Task: estimate the DD-r2SCAN result for Fe on Si's site in 3C-SiC [F-43m] (net spin 2 μB at charge +2 and 1 μB at charge +1) (remark: the spin is unsure; such values missed their lab check).
Answer: relaxation energy (charge +2, from the geometry of charge +1) 0.17 eV, Huang Rhys factor (charge +2, from the geometry of charge +1) 2.2, effective phonon energy (charge +2, along the +2/+1 configuration coordinate) 60 meV, relaxation energy (charge +1, from the geometry of charge +2) 0.18 eV, Huang Rhys factor (charge +1, from the geometry of charge +2) 2.3 and effective phonon energy (charge +1, along the +2/+1 configuration coordinate) 62 meV

Q: What does PBEsol on r2SCAN geometries give for Os diffusion via vacancies in WC (tungsten carbide) [P6̄m2] (replacing tungsten, with a tungsten-site vacancy as its partner) (remark: not checked against measurements; activation energies built on it missed their lab check)?
A: The migration barrier (along [001]) is 4.36 eV, the upper bound on the migration barrier (in all three dimensions) is 4.84 eV and the top of the highest hop in which the guest moves (above the lowest guest-vacancy pair) is 3.13 eV.

Q: What does r²SCAN give for the complex formed by a F atom occupying an O lattice site and H at an interstitial site (F_O–Hᵢ) in HfZrO₄ (hafnium zirconium oxide) [Pc] (1Hf+2Zr-coordinated O site (mean 2.11 Å), net spin polarization 1 μB in the -1 charge state and 0 μB in the -2 charge state) (remark: one charge is never the lowest (negative U); such energies were too low in their lab check)?
A: The vertical photoionization energy (electron release from charge -2) is 1.51 eV.

Q: What does PBEsol + non-self-consistent spin-orbit coupling on rescaled r2SCAN geometries give for a freestanding [101̄0]-oriented nanowire, 0.44 nm in diameter, of Ta₂N (tantalum nitride) [P3̄m1] (6 atoms/cell, cell formula Ta₄N₂, 300 K, I ∥ wire axis) (remark: not checked against measurements; functionals differ widely on its moments)?
A: The ballistic conductance is 4.48 G₀, the ballistic conductance per cross-sectional area is 2.33 ×10¹⁵ S/m², the ratio to the bulk's ballistic conductance per area is 3.53 and the ratio to the bulk's conductivity (at the same constant relaxation time) is 2.95.

Task: estimate the HISS result for the •Ga≡As3 defect near the Al₂O₃/In₀.₅Ga₀.₅As(110) interface (1.2 Å into the In0.5Ga0.5As from interface 1, the upper (110) face of In0.5Ga0.5As against Al2O3, total charge 0, reaction: Ga• + H2 → Ga-H + H) (remark: one path at one site in one model; the released atom ends up bonded, not free; not checked against measurements).
Answer: forward barrier 0.85 eV

Task: estimate the HSE06 (partly with r2SCAN force constants) + T-matrix and Boltzmann transport result for Ni at an interstitial site (Niᵢ) in bixbyite In₂O₃ [Ia3̄] (defect charge +2, spin moment 2 μ_B, concentration 1·10²⁰ cm⁻³, neglecting scattering by free electrons and holes) (remark: the same calculation in r2SCAN missed its lab check on dopants that give free carriers; the defect's scattering is probably a little low; leaves out scattering by the defect's spin or reorientation).
Answer: mean phonon-defect scattering rate (0.5 THz) 0.033 ns⁻¹, mean phonon-defect scattering rate (1 THz) 0.60 ns⁻¹, mean phonon-defect scattering rate (1.5 THz) 3.9 ns⁻¹, mean phonon-defect scattering rate (2 THz) 18 ns⁻¹, mean phonon-defect scattering rate (3 THz) 110 ns⁻¹ and mean phonon-defect scattering rate (4 THz) 110 ns⁻¹

Q: What does PBEsol at r2SCAN's lattice give for Al on Zn's site next to a vacancy of Zn in zinc-blende ZnSe [F-43m] (charge -1, Cs symmetry)?
A: The mean distance from Al to 4 Se neighbours (for the defect's Al, 64-site cell, one k-point) is 2.429 Å.

Q: What does r2SCAN+rVV10 give for InMe3 adsorbed on bare GaP(110) (coverage 0.80 per nm², intact) (remark: partly dissociated, with a bond stretched by over 18%; at best metastable, as a reacted form is lower in r2SCAN+rVV10)?
A: The shortest bond from adsorbate In to surface P is 2.63 Å, the shortest bond from adsorbate C to surface Ga is 2.02 Å and the largest change in In-C bond length on adsorption is 0.561 Å.

Q: What does harmonic transition-state theory on rev-vdW-DF2 give for the elementary step CH₃CH₂CH₂C* → CH₃CH₂CHC* + H* on the Al/Cu-terminated θ-CuAl₂(101) surface (remark: this method missed its lab check on barriers)?
A: The log10 of the forward rate constant in s⁻¹ (200 °C) is 4.2, the log10 of the forward rate constant in s⁻¹ (300 °C) is 5.7, the log10 of the forward rate constant in s⁻¹ (400 °C) is 6.8 and the log10 of the backward rate constant in s⁻¹ (300 °C, per site at unit coverages) is 4.5.

Q: What does HSE give for the complex formed by a substitutional Se dopant and Cl at an interstitial site (Se_Si–Clᵢ) in diamond cubic Si [Fd3̄m] (charge 0, spin 1/2, about Cs symmetry, nucleus: Cl with 1 Si at 2.06 Å, part of the defect, 3.03 Å from the atom with the most spin) (remark: probably depends on the cell's size; sensitive to the k-mesh; rough, as it's sensitive to the k-mesh; the isotropic part lacks core polarization; in a test radical the isotropic part was over 25% off the all-electron value)?
A: The isotropic ³⁵Cl hyperfine coupling a is 10.2 MHz and the axial ³⁵Cl hyperfine coupling b (A∥ = a + 2b) is 1.03 MHz.

Task: estimate the r²SCAN result for interstitial O next to a vacancy of Al in Cu2Al3 [P-3m1] (vacancy on the 2d Al site) (remark: not checked against measurements; a lower pair with a displaced host atom isn't counted; only metastable, as the same atoms are lower as a pair).
Answer: formation energy relative to that of O's most stable site (extreme Cu-rich limit, where a native defect costs no energy) 1.19 eV, formation energy relative to that of O's most stable site (extreme Al-rich limit, where a native defect costs no energy) 1.82 eV and formation energy relative to that of O's most stable site (chemical potentials midway between their two extremes) 1.42 eV

Q: What does PBE0-D3(BJ)/SMD//B3LYP-D4 give for the oxidation of the Ge–Si bond in SiGe (modeled by the cluster Ge(SiH₃)₂(OH)-SiH₃) by H₂O₂ combined with HF in aqueous solution (3 additional explicit water molecules, 1 M preassociated etchant, stepwise oxidation) (remark: this method missed its lab check)?
A: The Gibbs energy of the reactant complex relative to the separated reactants (25 °C) is 11.7 kJ/mol, the Gibbs energy of the first transition state relative to the separated reactants (Si-F forms, 25 °C) is 67.1 kJ/mol, the Gibbs energy of the first intermediate relative to the separated reactants (with the bond whole, 25 °C) is 44.6 kJ/mol, the Gibbs energy of the second transition state relative to the separated reactants (Ge-Si breaks, 25 °C) is 65.0 kJ/mol, the Gibbs energy of the second intermediate relative to the separated reactants (with the bond broken and nothing in its place, 25 °C) is 35.7 kJ/mol and the Gibbs energy of the third transition state relative to the separated reactants (Ge-O forms, O-O breaks and 3 H transfers, 25 °C) is 78.2 kJ/mol.

Q: What does r2SCAN+rVV10 give for the removal of one surface atom as H2O(g) on hydroxylated (001)-oriented monoclinic ZrO₂ with 7.5 bridging OH nm⁻², plus 3.7 adsorbed HF nm⁻² (1.07 nm² slab cell) (remark: not checked against measurements; an upper bound)?
A: The removal energy (at the easiest site found, with any ligands taken from the surface) is 1.32 eV.

Task: estimate the transition-state theory on RPBE//r2SCAN+rVV10 result for the reaction GeCl2(g) + Cl* → GeCl3* (insertion in a surface bond) at a surface Ge atom on Cl-covered Ge(001)-2×1 (2.56 nm² cell) (remark: not checked against measurements).
Answer: log10 of the rate of crossing the barrier in s⁻¹ (from the gas at 1 Torr, per free site, 300 °C) -9.7, log10 of the rate of crossing the barrier in s⁻¹ (from the gas at 1 Torr, per free site, 400 °C) -8.1 and log10 of the rate of crossing the barrier in s⁻¹ (from the gas at 1 Torr, per free site, 500 °C) -6.9

Task: estimate the transition-state theory with Eckart tunneling on CCSD(T)//ωB97X-D3(BJ) result for the gas-phase conversion of WO₂(NH₂)Cl to WO₂(NH₂)₂ via protonolysis by NH₃ with release of HCl (remark: the same calculation in ωB97M-V missed its lab check on rates; its basis overbinds saddles with such heavy atoms, so the barrier is probably too low).
Answer: log10 of the rate constant in cm³ molecule⁻¹ s⁻¹ (100 °C, high-pressure limit) -21.8, log10 of the rate constant in cm³ molecule⁻¹ s⁻¹ (200 °C, high-pressure limit) -20.0, log10 of the rate constant in cm³ molecule⁻¹ s⁻¹ (300 °C, high-pressure limit) -18.8 and log10 of the rate constant in cm³ molecule⁻¹ s⁻¹ (400 °C, high-pressure limit) -18.0

Task: estimate the r2SCAN+rVV10 with PBEsol's Born charges and ε∞ result for Y-substituted rutile TiO₂ with interstitial lithium (16-f.u. supercell, 1 Y_Ti, 1 Li_i) (most stable of the configurations considered, sp. gr. P1, a ≤ b (ideal rutile axes), single domain at 0 K, cell fixed at its stress-free shape and volume) (remark: this method missed its lab check; the rutile cell can't hold a distortion that may lower it; undoped rutile TiO2 comes out much too soft).
Answer: lowest principal static permittivity 105, middle principal static permittivity 128 and highest principal static permittivity 210

Q: What does r²SCAN give for F on O's site next to interstitial H in MgO [Fm-3m] (charge 0, C3v symmetry, local vibrational mode: the 2nd highest of 2)?
A: The share of the mode's kinetic energy (on the defect's H) is 0.95, the share of the mode's kinetic energy (on the defect's F) is 0.04 and the angle of the motion from a ⟨111⟩ direction (for the defect's H) is 0 degrees.

Task: estimate the binary-encounter-Bethe (BEB) theory on G0W0 levels//ωB97X-D3(BJ) result for gaseous InCl2(OH) (name: dichloro(hydroxo)indium) (remark: not checked against measurements).
Answer: electron energy at the peak of the ionization cross section 78 eV

Task: estimate the PBEsol ΔSCF on r2SCAN geometries result for the complex formed by a Si atom occupying an Al lattice site and a Sr atom occupying a La lattice site (Si_Al–Sr_La) in rhombohedral LaAlO₃ (charge 0, atom: Si with 6 O at 1.80 to 1.83 Å, part of the defect) (remark: such values missed their lab check; the frozen core may make Si's shifts 10 to 20% too large).
Answer: core-level Si 2p binding-energy shift (relative to Si on Al's site at charge +1) -0.11 eV

Task: estimate the HSE result for the complex formed by a Ca atom occupying an Al lattice site and H at an interstitial site (Ca_Al–Hᵢ) in wurtzite AlN [P6₃mc] (charge -1, spin 1/2, about Cs symmetry, nucleus: Ca with 4 N at 2.19 to 2.24 Å and 1 H at 2.27 Å, part of the defect, 2.27 Å from the atom with the most spin) (remark: this charge is never the stable one; the isotropic part lacks core polarization).
Answer: principal ⁴³Ca hyperfine value (smallest in size) 3.09 MHz, principal ⁴³Ca hyperfine value (middle in size) 3.10 MHz and principal ⁴³Ca hyperfine value (largest in size) 3.23 MHz

Q: What does r2SCAN+rVV10//rev-vdW-DF2 give for the surface reaction in which Ir(cod)(Cp)* splits into Ir(cyclo[CCHCHCHCH])(cod)* and H* on an Ir(211) slab (cod: 1,5-cyclooctadiene) (remark: the same calculation in rev-vdW-DF2 missed its lab check; the barrier may be far too high, as the path may not begin at the reactant's lowest pose; DFT didn't follow the whole path)?
A: The energy of the transition state relative to the gas-phase reactant is -3.42 eV.

Task: estimate the r2SCAN ΔSCF on r2SCAN+rVV10 geometries result for a surface Ta atom (bonded to 5 N, and to Co of the adsorbate; 0.6 Å below the adsorbate-free surface's top heavy atom; one of 2 alike) beside intact adsorbed CoCp2 on structurally distorted (100)-oriented cubic TaN with a bare surface (adsorbate coverage of 0.65 per nm²) (remark: its lab check passed, but had no case like this; the thin slab distorts; the surface is metastable, as it has a lower form; partly dissociated, with a bond stretched by over 18%; the slab is probably too thin, so it may be 0.4 eV off; its calibration, in a metal, may not carry over).
Answer: core-level Ta 4f7/2 binding energy (from the Fermi level, calibrated to one measured line) 23.85 eV

Q: What does transition-state theory on rev-vdW-DF2 on r2SCAN+rVV10 geometries give for one Cl atom on suspended 1H-MoS₂ monolayer with a closest-spaced top–bottom pair of S vacancies (remark: not checked against measurements; bonds of the sheet break open; rough, by a factor of ten or more; no tunnelling)?
A: The log10 of the rate of crossing the barrier through the sheet in s⁻¹ (from where it lands, 25 °C) is -42.8 and the log10 of the rate of crossing the barrier through the sheet in s⁻¹ (from where it lands, 400 °C) is -12.0.

Task: estimate the PBEsol + non-self-consistent spin-orbit coupling on rescaled r2SCAN geometries result for an unsupported 2.27-nm-thick nanosheet with (110) faces, made of RuSi (ruthenium silicide) [Pm3̄m] (number of atomic layers: 11, T: 300 K, transport axis: [11̄0]) (remark: not checked against measurements).
Answer: ballistic conductance per width 11.9 G₀/nm, ballistic conductance per cross-sectional area 0.406 ×10¹⁵ S/m², ratio to the bulk's ballistic conductance per area 0.943 and ratio to the bulk's conductivity (at the same constant relaxation time) 0.692

Task: estimate the r²SCAN result for an O atom (bonded to 1 In and 1 Ga; 2.86 Å from the defect) at an O vacancy (charge +2; the missing O was bonded to 4 In; nearest metals In at 2.2 Å, In at 2.5 Å, In at 2.6 Å, In at 2.7 Å and In at 3.1 Å) in In-Ga-Zn oxide (amorphous, 3:1:1 metal atomic ratio) (remark: such values missed their lab check; a learned potential made the glass).
Answer: quadrupole coupling C_Q of ¹⁷O 4.90 MHz and field-gradient asymmetry η 0.52

Q: What does r²SCAN give for an extra F atom in amorphous Ti42C17N41 (in one cell, at the highest saddle of the easiest endless path, with nearby atoms Ti 1.97, Ti 2.23, N 2.37 Å away) (remark: a learned potential made the glass)?
A: The Bader charge of F is -0.77 e, the rough partial volume of F is 16.2 Å³ and the largest displacement of a host atom (one of N) is 1.12 Å.

Task: estimate the r²SCAN result for an extra W atom in hydrogenated amorphous carbon (a-C:H) with 36% H (charge 0, mean over cells) (remark: not checked against measurements; the glass is a bond-switching model; an electronic state is unsure; a lower path may be missing; the glass settles at the lowest site, which raises the barrier).
Answer: barrier to migrate 10 Å from its lowest site 4.61 eV

Q: What does harmonic transition-state theory on rev-vdW-DF2 give for the reaction MoCp(CO)(NO)* → MoCp(CO)* + NO* on Mo(111) (remark: this method missed its lab check on barriers; an adsorbate's ring lies on the surface, and has nearly left its metal; the saddle has no imaginary mode on a rigid slab)?
A: The log10 of the backward rate constant in s⁻¹ (300 °C, per site at unit coverages) is 10.2.

Q: What does rev-vdW-DF2 give for the band of the skeletal bend at N bonded to two C and two W (mixed with the skeletal bend at W bonded to N and 10 W; the 3rd highest in wavenumber of 3 such; one mode per cell) at the reacting site after the step SiMe3(NMe2) → SiMe3* + NMe2* on bare W(110) (1.1 nm² cell) (remark: such values missed their lab check in r2SCAN+rVV10; the product may have lower forms)?
A: The harmonic wavenumber is 310 cm-1.

Task: estimate the r2SCAN+rVV10 result for S_O near the interface of monolayer MoS₂ capped with amorphous SiO₂ (d = 3.2 Å from interface 2 into a-SiO₂, local coordination 2 × Si) (remark: one site in one model; shallow levels aren't counted).
Answer: stable charge across the gap of monolayer MoS2 0.00 e

Q: What does HSE06 on r2SCAN geometries give for an O atom (bonded to 3 In and 1 Zn; 3.37 Å from the defect) at an O vacancy holding one H (charge -1; as H on metal; the missing O was bonded to 3 In and 1 Zn; nearest metals In at 2.1 Å, In at 2.1 Å, Zn at 2.2 Å, In at 2.6 Å and Zn at 3.7 Å) in In-Ga-Zn oxide (amorphous, 10:1:1 metal atomic ratio) (remark: such values missed their lab check; a learned potential made the glass; it may ionize in a larger cell; metals trap two of the electrons, and in HSE06 such forms are almost never as stable as charge +1)?
A: The quadrupole coupling C_Q of ¹⁷O is 3.14 MHz.

Task: estimate the GGA-PBEsol result for an unsupported 3-nm-thick nanosheet with (111) faces, made of Co [Fm3̄m] (15-layer slab) (remark: not checked against measurements).
Answer: excess energy over the bulk crystal (0 K) 0.106 eV/atom and excess energy per nominal surface area (0 K) 2.46 J/m²